Computed values

Formula & Space group & Method & Result & expt. \\
\hline
AlGeS & Cmcm & r2SCAN & theoretical density 2.43 g/cc; E$_{hull}$ (compound itself excluded from the hull) 137 meV per atom; cohesive energy per atom 4.07 eV/atom & - \\
As4 In2 Si1 Zn1 & I$\bar{4}$2m & r2SCAN & theoretical density 5.21 g/cc; E$_{hull}$ (compound itself excluded from the hull) 28 meV per atom; cohesive energy per atom 3.11 eV/atom & - \\
AgSc5S8 & F-43m & r2SCAN & theoretical density 3.17 g/cc; E$_{hull}$ (compound itself excluded from the hull) 31 meV per atom; cohesive energy per atom 5.28 eV/atom & - \\
germanium monoselenide & R$\bar{3}$m & r2SCAN & theoretical density 5.01 g/cc; E$_{hull}$ (compound itself excluded from the hull) 5 meV per atom; cohesive energy per atom 3.44 eV/atom & GeSe (Pnma): cohesive energy 642 kJ/mol (heats of formation); GeSe (orthorhombic, Pnma): density 5.56 g/cm³ \\
C3 Ga2 Ta5 & R$\bar{3}$m & r2SCAN & theoretical density 13.26 g/cc; E$_{hull}$ (compound itself excluded from the hull) 0 meV per atom; cohesive energy per atom 7.44 eV/atom; DOS at the Fermi level 0.20 per eV per atom & - \\
Mn3 Si1 W2 & P6$_{3}$/mmc & r2SCAN & theoretical density 12.23 g/cc; E$_{hull}$ (compound itself excluded from the hull) 48 meV per atom; cohesive energy per atom 5.19 eV/atom; DOS at the Fermi level 0.45 per eV per atom & - \\
HfMoAl & Amm2 & r2SCAN & theoretical density 9.55 g/cc; E$_{hull}$ (compound itself excluded from the hull) 11 meV per atom; cohesive energy per atom 5.57 eV/atom; DOS at the Fermi level 0.77 per eV per atom & - \\
Al1 Te3 Y1 & Ama2 & r2SCAN+rVV10 & theoretical density 4.58 g/cc; E$_{hull}$ (compound itself excluded from the hull) 38 meV per atom; cohesive energy per atom 4.19 eV/atom & - \\
Ba3NiO4 & R-3 & r2SCAN+U & theoretical density 5.99 g/cc; E$_{hull}$ (compound itself excluded from the hull) 30 meV per atom & - \\
In4 O12 Sn3 & P$\bar{1}$ & r2SCAN+rVV10 & theoretical density 7.29 g/cc; E$_{hull}$ (compound itself excluded from the hull) 33 meV per atom; cohesive energy per atom 4.80 eV/atom & In4 O12 Sn3 (rhombohedral, fluorite-related, R-3): density 7.3 g/cm³ (theoretical (X-ray) density) \\
P10 Si7 Sr1 & P1 & r2SCAN & theoretical density 2.69 g/cc; E$_{hull}$ (compound itself excluded from the hull) -5 meV per atom; cohesive energy per atom 4.14 eV/atom & - \\
Ge1 N3 Ti4 & P6$_{3}$/mmc & r2SCAN & theoretical density 5.73 g/cc; E$_{hull}$ (compound itself excluded from the hull) 10 meV per atom; cohesive energy per atom 6.24 eV/atom; DOS at the Fermi level 0.45 per eV per atom & - \\